## tetragonal InGaP2 (100) [zincblende (110)] on an orthorhombic Pb3O4 (100) substrate
r2SCAN+rVV10 with HSE06 band edges results
VBO (InGaP2 − Pb3O4): 0.64 eV
CBO (InGaP2 − Pb3O4): 0.68 eV

## orthorhombic antiperovskite Sr3SiO (010) on a cubic KHgF3 (100) substrate
r2SCAN+rVV10 with HSE06 band edges results
VBO (Sr3SiO − KHgF3): 2.66 eV
CBO (Sr3SiO − KHgF3): 1.17 eV

## tetragonal InGaSb2 (100) [zincblende (110)] on a cubic InAs (110) substrate
HSE06 hybrid DFT results
remark: not checked against measurements
VBO (InGaSb2 − InAs): 0.70 eV
CBO (InGaSb2 − InAs): 0.53 eV

## rhombohedral RbSmSe2 (10-14) on a monoclinic SrBi2O4 (100) substrate
r2SCAN+rVV10 with HSE06 band edges results
remark: 4f levels left out
VBO (RbSmSe2 − SrBi2O4): 1.03 eV
CBO (RbSmSe2 − SrBi2O4): 0.01 eV

## fluorite CaF2 (110) on a cubic SrN2O6 (110) substrate
r2SCAN+rVV10 with HSE06 band edges results
VBO (CaF2 − SrN2O6): -0.93 eV
CBO (CaF2 − SrN2O6): 2.78 eV

## cubic FeSi (110) on a tetragonal HfO2 (100) substrate
r2SCAN+rVV10 with HSE06 band edges results
VBO (FeSi − HfO2): 3.36 eV
CBO (FeSi − HfO2): -1.49 eV

## tetragonal InGaAs2 (100) [zincblende (110)] on a tetragonal AlInAs2 (112) [zincblende (110)] substrate, coincidence cell 4
r2SCAN+rVV10 results
remark: not checked against measurements
VBO (InGaAs2 − AlInAs2): 0.26 eV
CBO (InGaAs2 − AlInAs2): -0.63 eV

## orthorhombic Si2N2O (110) on a hexagonal SrIn2P2 (0001) substrate
r2SCAN+rVV10 with HSE06 band edges results
VBO (Si2N2O − SrIn2P2): -2.38 eV
CBO (Si2N2O − SrIn2P2): 3.27 eV

## monoclinic HfZrO4 (102) [ferroelectric hafnia (210)] on an orthorhombic SiSe2 (100) substrate
r2SCAN+rVV10 with HSE06 band edges results
VBO (HfZrO4 − SiSe2): -1.06 eV
CBO (HfZrO4 − SiSe2): 2.00 eV

## chalcopyrite MgGeAs2 (100) on a cubic GaAs (100) substrate, coincidence cell 2
r2SCAN+rVV10 results
remark: not checked against measurements
VBO (MgGeAs2 − GaAs): -0.30 eV
CBO (MgGeAs2 − GaAs): -0.01 eV

## cubic BaSe (100) on a trirutile ZnSb2O6 (100) substrate
r2SCAN+rVV10 with HSE06 band edges results
VBO (BaSe − ZnSb2O6): 2.13 eV
CBO (BaSe − ZnSb2O6): 1.99 eV

## tetragonal ZnGeP2 (110) on a tetragonal CuAlS2 (110) substrate
HSE06 hybrid DFT results
remark: not checked against measurements
VBO (ZnGeP2 − CuAlS2): 0.65 eV
CBO (ZnGeP2 − CuAlS2): -0.61 eV

## orthorhombic KAs (001) on a tetragonal ScVO4 (100) substrate
r2SCAN+rVV10 with HSE06 band edges results
VBO (KAs − ScVO4): 3.71 eV
CBO (KAs − ScVO4): 0.92 eV

## cubic AlP (110) on an orthorhombic Sb2S3 (100) substrate
r2SCAN+rVV10 with HSE06 band edges results
VBO (AlP − Sb2S3): 0.12 eV
CBO (AlP − Sb2S3): 0.60 eV

## monoclinic ZrSe3 (001) on a hexagonal BN (0001) substrate
r2SCAN+rVV10 with HSE06 band edges results
VBO (ZrSe3 − BN): 1.07 eV
CBO (ZrSe3 − BN): -3.50 eV

## P3221 SiO2(01-11) on P3121 AlAsO4(01-12)
r2SCAN+rVV10 with HSE06 band edges results
VBO (SiO2 − AlAsO4): 0.33 eV
CBO (SiO2 − AlAsO4): 1.96 eV